Q: What does PBEsol give for the (112̄0) surface of Al₂CTe [R3m, No. 160] (7.2 Å film)?
A: The surface energy is 0.60 J/m².

Q: What does r2SCAN+rVV10 give for the (101) surface of cadmium (Cd) [I4/mmm, No. 139] (13.9 Å film) (remark: doubtful: it includes the strain energy of another functional's geometry)?
A: The surface energy is 0.93 J/m².
When Cd (phase not stated) is measured, the mean surface energy is 0.67 J/m² (573 K).

Task: estimate the MACE-MPA-0 (machine-learned potential) result for the (010) surface of Ge₂SiC₃ [Cm, No. 8] (6.4 Å film).
Answer: surface energy 0.85 J/m²

Q: What does revTPSS give for the (010) surface of monoclinic KO₃Cl [P2₁/m, No. 11] (5.6 Å film) (remark: doubtful: it includes the strain energy of another functional's geometry)?
A: The surface energy is 0.14 J/m².

Task: estimate the revPBE result for the (110) surface of cubic cadmium telluride (7.0 Å film) (remark: doubtful: it includes the strain energy of another functional's geometry).
Answer: surface energy 0.22 J/m²

Q: What does MACE-MPA-0 (machine-learned potential) give for the (001) surface of palladium (Pd) [Fm3̄m, No. 225] (9.7 Å film)?
A: The surface energy is 1.60 J/m².
In experiments on Pd (fcc, Fm-3m), the mean surface energy is 2.1 J/m².

Q: What does LDA give for the (010) surface of W2MoGeSi5 [Fmm2] (20.4 Å film)?
A: The surface energy is 2.67 J/m².

Task: estimate the MACE-MPA-0 (machine-learned potential) result for the (001) surface of titanium dioxide-II (4.9 Å film).
Answer: surface energy 0.66 J/m²
When TiO2 (rutile, P42/mnm) is measured, the mean surface energy is 2.2 J/m² (anhydrous surface).